DFT (r2SCAN) gives I trapped at a vacancy of Ir in IrAl (space group Pm-3m) (I next to 8 Al and 6 Ir) (remark: the real crystal is probably full of vacancies, unlike this ideal one) a ħω_min of the three I normal modes (frozen host) of 17 meV, an intermediate ħω of the three localized I modes in a rigid host lattice of 17 meV and a vibrational quantum hν of I in a rigid host (stiffest of three modes) of 17 meV.
detailed balance with unit sticking on rev-vdW-DF2 gives the Rh(100) slab with adsorbed Al(acac)(CH3)2 (acac: acetylacetonate) (remark: this method missed its lab check on binding energies) a log10 of the thermal desorption rate constant k_des in s⁻¹ at 200 °C of -5.0, a log10 of the thermal desorption rate constant k_des in s⁻¹ at 300 °C of -0.6 and a log10 of the thermal desorption rate constant k_des in s⁻¹ at 400 °C of 2.5.
HSE06//r2SCAN+rVV10 predicts that initially clean rutile SnO2(110) with 7.0 O atoms per nm² each replaced by 2 Br atoms (1.29 nm² surface cell) (remark: a rebuilt layer, which a real surface needn't reach; sensitive to the slab's thickness) has a change in vacuum level on surface modification, aligned to the potential in the slab interior of -0.07 eV.
r2SCAN+rVV10 gives the band of the rock of CH3 bonded to C (mixed with the twist of CH2 bonded to C and Si; one mode per cell) at the reacting site after the step N-H* + Si(nPr)(OMe)3 → N-Si(nPr)(OMe)2* + MeOH on β-Si3N4(0001) surface terminated with 6.0 NH2 and 6.0 NH per nm² (cell area 1.5 nm²) (remark: such values missed their lab check in r2SCAN+rVV10; the product may have lower forms) a harmonic frequency ω of 1235 cm-1 and a harmonic vibrational frequency upon H-to-D isotopic substitution of 1004 cm-1.
DD-PBE0 on HSE06 geometries predicts that a defect pair of a boron vacancy and a silicon dopant on a boron site in h-boron nitride (space group P6_3/mmc, hexagonal) (at the measured lattice, charge -1, spin 1/2, about C1 symmetry, nucleus: B with 3 N at 1.40 to 1.47 Å, 1.4 Å from the atom with the most spin) has an isotropic component of the boron-11 hyperfine interaction of -8.92 MHz, a dipolar hyperfine coupling T of ¹¹B (A∥ = a_iso + 2T) of 4.91 MHz, a ¹¹B nuclear quadrupole coupling eQV_zz/h of 3.57 MHz and a spin density integrated over the atom's Voronoi cell of -0.003 electrons.
r2SCAN+rVV10//rev-vdW-DF2 predicts that the reaction HCOOH* → CHOH* + O* on Ir(111) precovered with 7.8 Cl per nm² (1.03 nm² cell) (remark: not checked against measurements; the layer rearranges into a higher form than its reference, and a lower one may exist; the search may have missed a lower arrangement of the layer) has a reaction energy at infinite separation of the adsorbed species of 0.60 eV.
r2SCAN+rVV10 gives N2 on clean Ni(111) (molecularly adsorbed at 1.20 per nm²) a Q_Bader(adsorbate), net of -0.20 e, a Δφ upon adsorption of -0.05 eV and a magnitude of the net Hirshfeld spin moment on the adsorbate of 0.03 Bohr magnetons.
r2SCAN+rVV10 gives the band of the symmetric C-H stretch of CH3 bonded to Si (3 modes per cell) at the reacting site after the step O-H* + SiMe3(NMe2) → O-SiMe3* + HNMe2 on hydroxylated α-Al2O3(1-102), with 4.1 terminal OH and 4.1 bridging OH per nm² (1.2 nm² cell) (remark: not checked against measurements; the product may have lower forms) an absolute IR intensity A per cell (E-field perpendicular to the surface) of 8.0 km/mol.
G0W0@ωB97X-D3(BJ)//ωB97X-D3(BJ) gives gaseous TiCp2Cl2 (name: dichlorobis(cyclopentadienyl)titanium) (remark: not checked against measurements) a binding energy of occupied level 7 counted down from the HOMO, degenerate levels counted once of 10.9 eV, a binding energy of occupied level 8 counted down from the HOMO, degenerate levels counted once of 11.3 eV, a binding energy of occupied level 9 counted down from the HOMO, degenerate levels counted once of 11.4 eV, a binding energy of occupied level 10 counted down from the HOMO, degenerate levels counted once of 13.6 eV, a binding energy of occupied level 11 counted down from the HOMO, degenerate levels counted once of 13.6 eV and a binding energy of occupied level 12 counted down from the HOMO, degenerate levels counted once of 14.2 eV.
r2SCAN+rVV10 with HSE06 band edges predicts that a lithium dopant on a molybdenum site in 2H-molybdenum(IV) selenide (space group P6_3/mmc, hexagonal) (best-case growth conditions for incorporation, μ_Li = -2.13 eV and μ_Mo = -2.27 eV with the elemental standard states as zero) (remark: not checked against measurements) has a formation energy E_f of the defect with charge +1 for a Fermi level at the top of the valence band of 3.53 eV, a formation energy E_f of the defect with charge 0 for a Fermi level at the top of the valence band of 3.62 eV, a formation energy E_f of the defect with charge -1 for a Fermi level at the top of the valence band of 3.89 eV, a formation energy E_f of the defect with charge -2 for a Fermi level at the top of the valence band of 4.76 eV, a formation energy E_f of the defect with charge -3 for a Fermi level at the top of the valence band of 6.18 eV and an energy of defect formation with the Fermi level at the gap centre of 3.19 eV.
DFT-PBEsol predicts that the band of the bend of OH bonded to Hf (the lower in wavenumber of 2 such; one mode per cell) at the reacting site after the step O-Hf(NEtMe)(OH)2* + H2O → O-Hf(OH)3* + HNEtMe (earlier: Hf(NEtMe)4 binds at O-H and loses NEtMe as HNEtMe, then H2O replaces the grafted group's NEtMe with OH, releasing HNEtMe (twice)) on α-cristobalite SiO2(101) surface with 4.9 single silanol groups per nm² (cell area 1.6 nm²) (remark: not checked against measurements; the product may have lower forms; less sure, as it couples to atoms that were held) has an absolute IR intensity A per cell (E-field perpendicular to the surface) of 0.9 km/mol.
harmonic transition-state theory on optB88-vdW//rev-vdW-DF2 gives the surface reaction Al(N(CH3)2)3(a) → Al(N(CH3)2)2(a) + N(CH3)2(a) on Al/Ni-terminated NiAl(110) with a preadsorbed PF3 density of 3.7 nm⁻² (surface cell area 1.64 nm²) (remark: the same calculation in rev-vdW-DF2 missed its lab check on clean surfaces' barriers; may be too fast, as any rise to the separated fragments isn't counted) a log₁₀ of the reaction probability per gas-surface collision at 300 °C, without blocking by the layer of -2.6.
r2SCAN+rVV10//rev-vdW-DF2 predicts that the reaction ZrCp2Cl2* → Zr(cyclo[CCHCHCHCH])CpCl2* + H* on Al-terminated D023-ZrAl3(110) (remark: this method puts whole depositions too far uphill) has a reaction energy at infinite separation of the adsorbed species of -0.26 eV.
ωB97M-V//ωB97X-D3(BJ) gives the gas-phase ion-pair formation e⁻ + CoCp(NCMe) → Co(NCMe)⁺ + Cp⁻ + e⁻ (NCMe: acetonitrile) (remark: not checked against measurements; a ground state's spin is unsure) a thermochemical threshold at 0 K of 7.38 eV.
r2SCAN on HSE06 geometries predicts that S on N's site next to a vacancy of Ga in wurtzite GaN (space group P63mc) (charge +1, spin 3/2, about C3v symmetry, nucleus: Ga with 3 N at 1.92 to 1.93 Å and 1 S at 2.29 Å, 3.32 Å from the atom with the most spin, mean of 3 alike) (remark: the ground state is unsure) has a ⁶⁹Ga quadrupole coupling constant of 30.6 MHz and a spin density integrated over the atom's Voronoi cell of 0.008 electrons.
binary-encounter-Bethe (BEB) theory on G0W0 levels//ωB97X-D3(BJ) predicts that gaseous SeCl(OiPr) (name: chloro(isopropoxo)selenium) (remark: not checked against measurements) has an electron-impact total ionization cross section (TICS) at 10 eV of 0.229 Å², an electron-impact total ionization cross section (TICS) at 12 eV of 0.753 Å², an electron-impact total ionization cross section (TICS) at 15 eV of 2.62 Å², an electron-impact total ionization cross section (TICS) at 20 eV of 6.63 Å², an electron-impact total ionization cross section (TICS) at 30 eV of 12.4 Å² and an electron-impact total ionization cross section (TICS) at 50 eV of 17.0 Å².
DFT-PBEsol predicts that the band of the symmetric Hf-O stretch of OH bonded to two Hf (2 modes per cell) at the reacting site after the step O-H* + HfCl4 → O-HfCl3* + HCl on amorphous HfO2 slab bearing 6.7 OH per square nanometer of surface (cell area 1.2 nm²) (remark: not checked against measurements; one small patch, and a learned potential made the glass; the product may have lower forms; less sure, as it couples to atoms that were held) has an absolute IR intensity A per cell (E-field perpendicular to the surface) of 2.3 km/mol.
HSE06 on r2SCAN geometries gives a Zn atom (bonded to 4 O; 3.11 Å from the defect) at an O vacancy holding one H (charge -1; as H on metal; the missing O was bonded to 4 Zn; nearest metals Zn at 1.6 Å, Zn at 1.8 Å, Zn at 2.1 Å, Zn at 2.3 Å and Zn at 3.1 Å) in amorphous GaZnO_x (Ga/Zn = 1/5) (remark: such values missed their lab check; a learned potential made the glass; it may ionize in a larger cell; metals trap two of the electrons, and in HSE06 such forms are almost never as stable as charge +1) a ⁶⁷Zn NQCC (C_Q) of 23.2 MHz.
DFT (r2SCAN) gives an O atom (bonded to 1 In and 2 Ga; 3.82 Å from the defect) at interstitial H (charge -1; as H on metal; nearest metals Ga at 1.5 Å, Ga at 2.3 Å, Ga at 2.9 Å, Ga at 3.3 Å and In at 3.4 Å) in amorphous InGaO_x (In/Ga = 1/5) (remark: such values missed their lab check; a learned potential made the glass; usually not the lowest form at this charge) a ¹⁷O quadrupole coupling C_Q (eQV_zz/h) of 6.01 MHz and a ηQ of 0.27.
DD-r2SCAN predicts that a defect pair of antimony on a lattice site and platinum on a lattice site in elemental silicon (spin-polarized, total moment 1 μB at charge state 0 and 0 μB at charge state -1) (remark: the spin is unsure) has a generalized coordinate change ΔQ, charge states 0/-1 of 4.90 amu^½ Å and a maximum ionic displacement between the 0 and -1 charge states of 0.29 Å.
ωB97M-V/C-PCM//B3LYP-D4 gives the aqueous cleavage of the Hf-O bond of Hf(OSiH3)2(OH)-OSiH3 (a cluster model of a silicate of Hf) by HF with H3O⁺ (3 further explicit waters, etchant at 1 mol/L, its parts already together, an alternative to the lowest path found, a path on which the metal first binds the new group) (remark: this method missed its lab check; the metal has fewer neighbors than in many solids, so may react far more easily than its film; the metal may hold too few waters; ωB97M-V's barriers on metals are below measured ones; forms with a further bridge, which can be much lower, were left out) a ΔG‡ at 25 °C (maximum rise in G from the reactants or any prior minimum) of 29.9 kJ mol⁻¹.
HSE06 ΔSCF on r2SCAN+rVV10 geometries gives a surface O atom (bonded to 2 Ga, and to Ti of the adsorbate; 1.8 Å below the adsorbate-free surface's top heavy atom) beside the adsorbed product of the step O-H* + TiCl4 → O-TiCl3* + HCl on hydroxylated β-Ga2O3(010) at a terminal OH coverage of 5.8 nm⁻² and a bridging OH coverage of 5.8 nm⁻² (surface coverage 0.73 nm⁻²) (remark: its lab check passed, but had no case like this; the product may have lower forms) an O 1s core-level binding energy (CLBE, from the surface's pre-adsorption vacuum level, aligned to one measured peak) of 536.03 eV and an O 1s CLS relative to the substrate component of 0.27 eV.
DFT (r2SCAN) gives oxygen vacancy with incorporated hydrogen near the interface between amorphous HfO2 and the amorphous Al2O3 beneath it (5.0 Å deep in a-Al2O3, measured from interface 1) (remark: one site in one model; one charge is only metastable; the glass itself may hold the carrier; the passivant doesn't stay bonded at the defect; the same calculation in HSE06 missed its lab check) an ε(+2/+1) − E_VBM, a-HfO2 of -0.31 eV.
RPBE at r2SCAN's lattice gives a defect pair of a silicon vacancy and a phosphorus dopant on a germanium site in zinc-blende SiGe (an ordered alloy, charge +1, C3v symmetry, local vibrational mode: the only one, 2-fold degenerate) a harmonic vibrational frequency (64-site supercell, single k-point) of 433 cm-1.